[PET-OMat-S (machine-learned potential)] nickel silicide Ni5Si in Cmmm: K_0 = 208 GPa
[PET-OMat-S (machine-learned potential)] Sc5Co4Pb intermetallic in P4/mmm: K_0 = 89 GPa
[DFT-LDA] Fe2Co2Sn intermetallic in R-3m: K_0 = 206 GPa
[EAM (force field)] ZrAu8 intermetallic in I4/mmm: K_0 = 142 GPa
[PET-OMat-S (machine-learned potential)] Mg2Hf2Mn intermetallic in I4/mmm: K_0 = 69 GPa
[PET-OMat-S (machine-learned potential)] nickel bromide NiBr2 in Pa-3 (remark: not the ground state): K_0 = 52 GPa [experiment: NiBr2 (R-3m): bulk modulus 26.8 GPa]
[MACE-MPA-0+D3(BJ) (machine-learned potential)] Sr4PBiO in I4mm: K_0 = 44 GPa
[r2SCAN meta-GGA] HfPdFeGa intermetallic in F-43m (remark: not the ground state): K_0 = 146 GPa
[PET-OMat-S (machine-learned potential)] Ni3Sb in Pm-3m: K_0 = 167 GPa
[r2SCAN meta-GGA] MnRuIrMgC in Pmmm (remark: not the ground state): K_0 = 193 GPa
[DFT (PBEsol)] strontium palladium boride SrPd3B in Imma: K_0 = 94 GPa
[MACE-MPA-0 (machine-learned potential)] tantalum niobium oxide Ta3NbO5 in Cm (remark: doubtful: it relaxed to a cell whose proportions differ from the given one's by over 8%): K_0 = 227 GPa
[PET-MAD-S 1.6 (machine-learned potential)] Lu2C3N6 in C2/m: K_0 = 107 GPa
[PET-OMAD-S (machine-learned potential)] ZnRhSi2 in P4/nmm: K_0 = 140 GPa
[CHGNet 0.3.0 (machine-learned potential)] titanium manganese fluoride Ti2MnF9 in P-3m1: K_0 = 78 GPa
[PET-OMat-S (machine-learned potential)] Ta2Sn intermetallic in I4/mmm: K_0 = 159 GPa
[DFT (PBEsol)] CsCuC2 in P4/mmm: K_0 = 30 GPa
[MACE-MPA-0 (machine-learned potential)] barium rhodium bismuth oxide BaRhBiO6 in P-31c: K_0 = 67 GPa
[SevenNet-0 (machine-learned potential)] Sc5Ga3N7P in P3m1: K_0 = 132 GPa
[MACE-MPA-0 (machine-learned potential)] Ca3Al3Ge2NbO14 in P321, on the lattice of Ca3Al3Si2NbO14: K_0 = 113 GPa
[DFT (PBEsol)] cadmium lanthanum manganese oxide CdLa2MnO6 in R-3: K_0 = 146 GPa
[DFT (PBEsol)] MnZn2 intermetallic in P4/mmm (remark: not the ground state): K_0 = 81 GPa
[MACE-MPA-0 (machine-learned potential)] Pd8Cu intermetallic in I4/mmm: K_0 = 144 GPa
[r2SCAN meta-GGA] barium calcium oxide Ba4CaO5 in I4/m: K_0 = 78 GPa
[PET-OMat-S (machine-learned potential)] MnIrNiAl intermetallic in Pmmm (remark: doubtful: it relaxed to a cell whose proportions differ from the given one's by over 8%): K_0 = 189 GPa
[DFT (PBEsol)] Ti2ZrCo3 intermetallic in P4/mmm: K_0 = 184 GPa
[r2SCAN meta-GGA] VMoPd8 intermetallic in P4/m: K_0 = 210 GPa
[PET-MAD-S 1.6 (machine-learned potential)] AgCaTeF in P4/nmm: K_0 = 58 GPa
[DFT (PBEsol)] ScZr4TiPb4 in P4/m: K_0 = 100 GPa
[r2SCAN meta-GGA] ScYGe2O7 in C2: K_0 = 136 GPa
[SevenNet-l3i5 (machine-learned potential)] Li7Au2 intermetallic in P-31m: K_0 = 27 GPa
[r2SCAN meta-GGA] CoAg2Cu in P4/mmm: K_0 = 128 GPa